Calculated properties

According to r²SCAN+rVV10, orthorhombic Hg₃S₂ (Fdd2) has an electron DOS effective mass of 1.8 m_0, a CB effective density of states at room temperature of 5.9e+19 per cm³, an energy distance from the lowest conduction band to the next of 0.09 eV, a hole effective mass of 0.70 m_0, a valence-band density-of-states effective mass of 1.3 m_0 and a N_V (300 K) of 3.6e+19 per cm³.

According to r²SCAN, CaRuF5 (C2/c) has a volume per atom of 15.0 Å³/atom.